Calculated properties

formula, symmetry, system, functional, remark, result
trigonal YNiF7, P312, temperature: 300, Boltzmann equation in PET-OMat (on a structure that the potential relaxed and DFT didn't), -, "average κL at room temperature (MLIP, BTE) 2.10 W/(m·K); lattice contribution to the thermal conductivity at room temperature, maximum over all directions (Boltzmann transport, machine-learnt potential) 2.50 W/(m·K); phonon thermal conductivity κph in the direction where it is lowest, from the Boltzmann equation with an ML potential at room temperature 1.90 W/(m·K); κL,max/κL,min at room temperature (MLIP, BTE) 1.28; Tr(κL)/3 of the isotope-pure crystal at room temperature from the phonon Boltzmann equation with an ML interatomic potential 2.10 W/(m·K); MLIP-BTE average phonon linewidth normalized by frequency at room temperature 5.5 %"
monoclinic RbAlSiTe4, C2/c, -, r2SCAN+rVV10, -, ΔHf -0.53 eV atom⁻¹
Zn2Si2O3(BO3)2, P21, -, r2SCAN+rVV10, -, lowest zone-centre optical mode frequency -21 cm⁻¹; maximum zone-center phonon frequency with LO-TO splitting 1436 cm⁻¹
hexagonal La3NiPd4, P-6, -, r²SCAN, -, calculated energy gap 0.00 eV
trigonal LuHf2Rh2Sb3, P3m1, -, r²SCAN, -, density 10.14 g/cm^3; crystal binding energy relative to isolated atoms 5.46 eV atom⁻¹
rhombohedral SrIn2P2, R-3m, -, HSE06, -, calculated energy gap 0.85 eV
hexagonal KCuSe, P6_3/mmc, -, r2SCAN+rVV10, without LO-TO splitting, highest Γ-point phonon frequency 197 cm⁻¹
monoclinic NaAuTe2, P2_1/c, -, r2SCAN+rVV10, -, magnetic moment 0.00 μB/atom
orthorhombic SmThN2Br, Cmcm, -, r²SCAN, -, ΔHf -1.94 eV atom⁻¹
Ca3SnH2, Cmcm, -, r²SCAN, -, ΔHf -0.75 eV atom⁻¹
orthorhombic NiTeO4, Cmmm, -, r2SCAN+rVV10, -, electron effective mass 0.43 m_e
monoclinic BaSn4O2(BO3)2, C2/c, -, r²SCAN, -, atomic volume 18.6 Å³/atom
Rb2Lu2HfO6, Cm, -, r2SCAN+rVV10, -, ΔHf -3.23 eV atom⁻¹
tetragonal Cu2FeGaS4, I-4, -, r2SCAN+rVV10, -, effective hole mass mh* along the direction of largest mass 1.63 m_e; splitting between the top two valence bands at the VBM 0.20 eV; smallest vertical gap to the next band up among states near the conduction band edge 0.24 eV; smallest energy separation to the next band among states near the valence band maximum 0.13 eV
monoclinic antimonyl bromide (SbOBr), P2_1/m, -, r²SCAN, -, ΔHf -1.10 eV atom⁻¹
ZrBr2Cl2, P2/c, -, the Bethe-Salpeter equation (on r2SCAN's bands), -, "total oscillator strength of the first bright excitonic transition 0.12 per nm³; exciton singlet–triplet splitting 237.3 meV; oscillator strength f of the lowest-energy bright exciton, maximized over light polarization 0.4 per nm³; Bethe-Salpeter binding energy Eb of the first singlet exciton 1.662 eV; E(first bright exciton) − E(S1) 525 meV"